Calculations on an O atom (bonded to 3 In and 1 Zn; 3.38 Å from the defect) at an O vacancy holding two H (charge +2; as one H on metal and a hydroxyl; the missing O was bonded to 1 In, 1 Ga and 2 Zn; nearest metals Ga at 1.8 Å, Zn at 2.1 Å, In at 2.5 Å, Zn at 2.9 Å and Zn at 3.5 Å) in amorphous mixed oxide of indium, gallium and zinc in the atomic proportions 4:2:3 with HSE06 on r²SCAN geometries (remark: such values missed their lab check; a learned potential made the glass) yield a ¹⁷O quadrupolar coupling constant C_Q of 2.65 MHz. Calculations on an O atom (bonded to 2 In and 1 Ga; 2.82 Å from the defect) at an O vacancy (charge 0; the missing O was bonded to 2 Ga and 2 Zn; nearest metals Ga at 1.5 Å, Ga at 1.6 Å, Zn at 2.5 Å, Zn at 3.3 Å and Zn at 3.6 Å) in low-density a-InGaZnO<sub>4</sub> (ρ = 5.24 g/cm³) with r²SCAN (remark: such values missed their lab check; a learned potential made the glass) yield a ¹⁷O quadrupolar coupling constant C_Q of 4.63 MHz and a η<sub>Q</sub> of 0.54. Calculations on an O atom (bonded to 1 In, 1 Ga and 2 Zn; 3.58 Å from the defect) at interstitial H (charge -1; as a hydroxyl; nearest metals Zn at 2.4 Å, Zn at 2.4 Å, Ga at 3.1 Å, In at 3.4 Å and Ga at 3.4 Å) in amorphous In-Ga-Zn oxide (In:Ga:Zn = 1:1:4) with HSE06 on r²SCAN geometries (remark: such values missed their lab check; a learned potential made the glass; metals trap two of the electrons, and in HSE06 such forms are almost never as stable as charge +1) yield a ¹⁷O quadrupolar coupling constant C_Q of -2.72 MHz. With r²SCAN with semicore states, we obtain for an O atom (bonded to 2 In and 2 Zn at 1.96 to 2.18 Å) in amorphous mixed oxide of indium, gallium and zinc in the atomic proportions 3:1:2 (defect-free, quenched sample 4) (remark: such values missed their lab check; a learned potential made the glass) a ¹⁷O quadrupolar coupling constant C_Q of 1.76 MHz. Calculations on an O atom (bonded to 3 In; 2.97 Å from the defect) at an O vacancy holding two H (charge 0; as two H on metals; the missing O was bonded to 3 In and 1 Zn; nearest metals In at 1.9 Å, In at 2.5 Å, In at 2.5 Å, Zn at 2.6 Å and In at 3.6 Å) in amorphous mixed oxide of indium, gallium and zinc in the atomic proportions 5:1:3 with HSE06 on r²SCAN geometries (remark: such values missed their lab check; a learned potential made the glass) yield a ¹⁷O quadrupolar coupling constant C_Q of 5.06 MHz. Calculations on an O atom (bonded to 1 In and 2 Ga; 3.69 Å from the defect) at an O vacancy holding one H (charge +1; as H on metal; the missing O was bonded to 3 Ga; nearest metals Ga at 1.8 Å, Ga at 2.2 Å, Ga at 2.3 Å, Ga at 2.8 Å and Ga at 3.4 Å) in amorphous indium gallium oxide with an atomic In:Ga ratio of 1:5 with r²SCAN (remark: such values missed their lab check; a learned potential made the glass) yield a ¹⁷O quadrupolar coupling constant C_Q of 4.66 MHz and a η<sub>Q</sub> of 0.88. With r²SCAN, we obtain for an O atom (bonded to 2 Ga and 1 Zn; 2.83 Å from the defect) at interstitial H (charge -1; as H on metal; nearest metals Ga at 1.6 Å, Ga at 2.4 Å, Zn at 2.4 Å, Ga at 2.8 Å and Zn at 2.9 Å) in amorphous mixed oxide of indium, gallium and zinc in the atomic proportions 1:3:2 (remark: such values missed their lab check; a learned potential made the glass; usually not the lowest form at this charge; includes a lasting rearrangement of the glass) a ¹⁷O quadrupolar coupling constant C_Q of 4.29 MHz and a η<sub>Q</sub> of 0.36. Calculations on an O atom (bonded to 3 In and 1 Zn; 3.04 Å from the defect) at an O vacancy holding one H (charge +1; as H on metal; the missing O was bonded to 2 Ga and 1 Zn; nearest metals Ga at 1.8 Å, Zn at 2.1 Å, Ga at 2.3 Å, Zn at 2.9 Å and In at 3.2 Å) in amorphous In-Ga-Zn oxide (In:Ga:Zn = 2:1:2) with r²SCAN (remark: such values missed their lab check; a learned potential made the glass) yield a ¹⁷O quadrupolar coupling constant C_Q of 3.36 MHz and a η<sub>Q</sub> of 0.13. With LAK on r²SCAN geometries, we obtain for an O atom (bonded to 4 In; 3.21 Å from the defect) at an O vacancy (charge 0; the missing O was bonded to 4 In; nearest metals In at 1.9 Å, In at 2.1 Å, In at 2.2 Å, In at 2.6 Å and In at 3.6 Å) in amorphous indium gallium oxide with an atomic In:Ga ratio of 2:1 (remark: such values missed their lab check; a learned potential made the glass; it may ionize in a larger cell; the sign means little, as η is near 1) a ¹⁷O quadrupolar coupling constant C_Q of 1.64 MHz. With r²SCAN with semicore states, we obtain for an O atom (bonded to 3 In and 1 Zn at 2.10 to 2.20 Å) in amorphous mixed oxide of indium, gallium and zinc in the atomic proportions 10:1:1 (defect-free, quenched sample 1) (remark: such values missed their lab check; a learned potential made the glass) a ¹⁷O quadrupolar coupling constant C_Q of -1.91 MHz. With HSE06 on r²SCAN geometries, we obtain for an O atom (bonded to 2 In and 1 Zn; 3.64 Å from the defect) at interstitial H (charge -1; as H on metal; nearest metals In at 1.8 Å, Zn at 1.9 Å, Ga at 2.7 Å, In at 2.9 Å and In at 3.3 Å) in amorphous mixed oxide of indium, gallium and zinc in the atomic proportions 3:1:1 (remark: such values missed their lab check; a learned potential made the glass; usually not the lowest form at this charge) a ¹⁷O quadrupolar coupling constant C_Q of 4.88 MHz. Calculations on an O atom (bonded to 3 In; 3.87 Å from the defect) at interstitial H (charge +1; as a hydroxyl; nearest metals Ga at 2.3 Å, Zn at 2.4 Å, Ga at 2.7 Å, Zn at 2.9 Å and Ga at 3.6 Å) in amorphous mixed oxide of indium, gallium and zinc in the atomic proportions 1:1:2 with LAK on r²SCAN geometries (remark: such values missed their lab check; a learned potential made the glass) yield a ¹⁷O quadrupolar coupling constant C_Q of 4.76 MHz.